DFT results

According to r2SCAN, Ag2InGaTe4 (No. 82) has a formation energy of -0.36 eV per atom.
According to HSE06, SrZr(BO3)2 (No. 148) (temperature: 300) has a lattice thermal conductivity along c at 300 K by the Boltzmann equation in HSE06 of 3.49 W/(m K).
At the the Bethe-Salpeter equation for an X-ray absorption spectrum (on r2SCAN's bands) level, CdSiN2 (No. 33) (remark: at one of N's 2 sites) shows a cross-section at the first peak of the N K edge by the Bethe-Salpeter equation of 1.38 Mb.
At the r2SCAN level, ZnSb2O6 (No. 136) shows a lattice thermal conductivity along a at 300 K by the Boltzmann equation in r2SCAN of 18.92 W/(m K), a lattice thermal conductivity along b at 300 K by the Boltzmann equation in r2SCAN of 18.92 W/(m K), a lattice thermal conductivity along c at 300 K by the Boltzmann equation in r2SCAN of 19.93 W/(m K), a free path beyond which half of the heat is carried at 300 K by the Boltzmann equation in r2SCAN of 71.9 nm, a mean lattice thermal conductivity with one isotope of each element at 300 K by the Boltzmann equation in r2SCAN of 19.76 W/(m K) and a share of the heat-carrying phonons' scattering that is by four-phonon collisions at 300 K by the Boltzmann equation in r2SCAN of 5.8 %.
According to r2SCAN, Sr2Ga2O5 (No. 61) has a shear modulus of 45 GPa and a Young's modulus of 113 GPa.
According to r2SCAN with independent particles and HSE06's gap, at 589 nm, LiInTe2 (No. 122) has a birefringence at 589 nm, if that lies below the direct gap of 0.004 and a refractive index at 589 nm, if that lies below the direct gap of 2.87.
According to r2SCAN0, SrZn2O3 (Immm) has an electronic permittivity of 3.66, a lowest optical vibration at Γ of 102 cm⁻¹ and a highest vibration at Γ, with the longitudinal shift of 677 cm⁻¹.
At the r2SCAN level, MgHg2Te3 (No. 9) shows an electronic permittivity by r2SCAN of 9.27.